Task: estimate the r2SCAN+rVV10 result for BiNaKFr [No. 164].
Answer: me* (∥ ab) 0.089 m₀ and electron mass parallel to the c-axis 0.14 m₀

Q: What does r2SCAN with spin–orbit coupling give for AgB2PO6 [No. 15]?
A: The VB spin splitting is 0.00 meV, the valence-band spin-splitting coefficient α is 0.00 eV Å, the spin-orbit-induced spin splitting in the conduction band is 0.00 meV and the spin-splitting strength α in the conduction band is 0.00 eV Å.